Simulation summary

With r²SCAN, we obtain for rhombohedral Zn₃BeTeS₃ (R3m, #160) a cell volume per atom of 20.1 Å3/atom.

Calculations on a P-on-O substitution (next to 4 Y) in rhombohedral MoY₆O₁₂ (R3̄, #148) (1 of 36 replaced) with GGA-PBEsol yield a substitution energy of 7.68 eV.

With HSE12s, we obtain for the (100) surface of MnAg3S4 (I-42m) (8.4 Å film) (remark: doubtful: this k-mesh is coarse for a metal) a work function φ of 6.01 eV.

Calculations on monoclinic Al₂Si₂O₇ (C2/m, #12) with GGA-PBEsol yield a ΔEf of -2.90 eV/atom. Measurements on Al2Si2O7 (metakaolinite) find a formation enthalpy of -3.125 eV/atom (298 K).

Calculations on a Lu-on-Y substitution in orthorhombic YLaO₃ (Pnma, #62) (1 of 8 replaced) with r²SCAN yield a substitution energy of -0.07 eV.

Calculations on a neutral Na-on-Hf antisite defect (site 2 of 2) in rhombohedral Hf₂BiNaO₆ (R3, #146) (40-atom supercell, elemental reference states) with HSE06 (remark: doubtful: two programs disagree under PBEsol) yield a formation energy E_f of 10.89 eV.

With r²SCAN, we obtain for orthorhombic Al₃Hf (Fmmm, #69) a cell volume per atom of 17.0 Å3/atom.

With GGA-PBEsol, we obtain for tetragonal Zr₂ScMg(1 1 0) (P4mm, #99) (6.7 Å thick layer) an average DOS within approximately ±0.2 eV of the Fermi level of 1.479 states/eV per atom.

With PET-OMAD-S (machine-learned potential), we obtain for monoclinic Al₆AuPd₅(0 0 1) (P2/m, #10) (19.5 Å thick layer) a surface energy σ of 1.21 J m⁻².

Calculations on a neutral Mo-on-Hg antisite in HgMoO4 (C2/c) (24-atom cell) with GGA-PBEsol (remark: doubtful: the moment doesn't fit the electron count, so bands are partly filled on this k-mesh) yield a total magnetic moment per cell of 2.356 μB and a maximum atom-resolved spin moment of 1.023 μB.

With r²SCAN, we obtain for a neutral vacancy on the Si sublattice in trigonal Zn₂CaSrSi₂ (P3̄m1, #164) (24-atom supercell, elemental reference states) a formation energy E_f of 2.22 eV.

Calculations on orthorhombic Ir₆VTi₅ (Immm, #71) with GGA-PBEsol yield a ΔEf of -0.83 eV/atom.

Calculations on orthorhombic Nb₈Ge(1 0 0) (Fmmm, #69) (9.2 Å thick layer) with HISS yield a theoretical bandgap of 0.00 eV.

With LDA, we obtain for neutral H at an interstitial site in triclinic Ga₃BNAs₃ (P1, #1) (32-atom supercell, elemental reference states) (remark: doubtful: it includes the strain energy of another functional's geometry) a formation energy E_f of -0.59 eV.

Calculations on Hg2Zn3S3Te2 (Cm) with GGA-PBEsol yield a cell volume per atom of 24.9 Å3/atom.

Calculations on monoclinic CdPb₂SeTe₂(1 1 0) (C2/m, #12) (12.5 Å thick layer) with GGA-PBEsol yield an electron affinity χ of 4.01 eV.